reaction Ir(hfac)(CO)2* → Ir(CF3C(O)CC(CF3)O)(CO)2* + H* on Ir(211) precovered with 7.7 O per nm², 1.82 nm² cell, hfac: hexafluoroacetylacetonate / rev-vdW-DF2 (remark: this method missed its lab check on clean surfaces' barriers; the barrier may be far too high, as the path may not begin at the reactant's lowest pose) / activation barrier from the adsorbed reactant: 2.75 eV / energy of the transition state relative to the gas-phase reactant: 1.35 eV
surface reaction MoOBr_ads → MoO_ads + Br_ads on tetragonal MoSi2(110) terminated by both Mo and Si atoms / RPBE//rev-vdW-DF2 / activation barrier from the adsorbed reactant: 1.78 eV
the reaction Ni(tmeda)Cl2* → NiCl2* + tmeda* on Al/Ni-terminated NiAl(110) precovered with 11.0 H per nm², 1.64 nm² cell, tmeda: tetramethylethylenediamine / rev-vdW-DF2 (remark: this method missed its lab check on clean surfaces' barriers; only an estimate, as no saddle converged) / activation barrier from the adsorbed reactant: 0.65 eV
bond-breaking step CH3CH2I* → CH2CH2I* + hydrogen adatom on ruthenium (0001) with a preadsorbed CH2CHCH2 density of 2.9 nm⁻², lateral cell area: 1.02 nm² / RPBE//rev-vdW-DF2 (remark: the reactant is unbound in this method, so this means little) / activation barrier from the adsorbed reactant: 1.43 eV
bond scission of adsorbed NH3 that gives NH2* and H* on rhodium (100) / RPBE//rev-vdW-DF2 / activation barrier from the adsorbed reactant: 1.15 eV / energy of the transition state relative to the gas-phase reactant: 0.50 eV
the reaction CH3NH* → CH3* + NH* on Pt(111) / r²SCAN+rVV10//rev-vdW-DF2 (remark: the same calculation in rev-vdW-DF2 missed its lab check) / activation barrier from the adsorbed reactant: 1.78 eV
*Ti(CH3)Cl2 → *Ti(CH3)Cl + *Cl on the N/Ti-terminated TiN(100) facet / rev-vdW-DF2 (remark: this method missed its lab check) / activation barrier from the adsorbed reactant: 0.99 eV
reaction MoH2(EtCp)2* → MoH2(cyclo[C(CH2CH2)CHCHCHCH])(EtCp)* + H* on Mo(110) precovered with 9.1 O per nm², lateral cell area: 1.75 nm² / RPBE//rev-vdW-DF2 (remark: an adsorbate's ring lies on the surface, and has nearly left its metal) / activation barrier from the adsorbed reactant: 1.45 eV